Computed values

We ran TASK on As1 F1 O1 (No. 9) ((100) plane strained biaxially by +3%) and found that its harmonic average of the effective mass of holes over crystal directions is 1.798 m_e. When Br1 Ca4 Cl1 H6 (No. 12) is calculated with MS0, the harmonic average of the effective mass of holes over crystal directions is 0.309 m_e. We ran r²SCAN on Pb3O4 (Pbam) (+0.5% biaxial strain in the (001) plane) and found that its harmonic average of the effective mass of holes over crystal directions is 0.565 m_e, its total energy per atom referenced to zero strain is 0.215 meV/atom and its average in-plane stress (σxx + σyy)/2 (tensile > 0) is 0.394 GPa. When NSe (P21/c) is calculated with r2SCAN+D3(BJ) (remark: doubtful), the harmonic average of the effective mass of holes over crystal directions is 1.226 m_e. When Lu2 O7 Si2 (No. 227) is calculated with optPBE-vdW, the harmonic average of the effective mass of holes over crystal directions is 1.354 m_e. When Ag2ZnSnS4 (P-42c) is calculated with GGA-PBEsol (remark: doubtful: the gap is so narrow that the bands may be inverted), the harmonic average of the effective mass of holes over crystal directions is 0.154 m_e. When CsLiTeBr4Cl2 (C2) is calculated with HSE (remark: doubtful), the harmonic average of the effective mass of holes over crystal directions is 4.519 m_e. We ran optB86b-vdW on Cd2 Mg1 S1 Se2 (No. 8) and found that its harmonic average of the effective mass of holes over crystal directions is 0.331 m_e. We ran r²SCAN on S (No. 63) (at p = 6 GPa) (remark: doubtful) and found that its harmonic average of the effective mass of holes over crystal directions is 0.402 m_e. When Na2TlCl5 (sodium thallium chloride) (No. 107) is calculated with GGA-PBEsol (remark: doubtful), the harmonic average of the effective mass of holes over crystal directions is 6.285 m_e. We ran GGA-PBEsol on BaTiS4 (barium titanium sulfide) (No. 15) ((100) in-plane biaxial strain of +2%, no out-of-plane cell relaxation) (remark: doubtful) and found that its harmonic average of the effective mass of holes over crystal directions is 1.063 m_e. We ran r2SCAN+D3(BJ) on C8H18N4O6 (No. 14) (at p = 2 GPa) (remark: doubtful) and found that its harmonic average of the effective mass of holes over crystal directions is 5.494 m_e.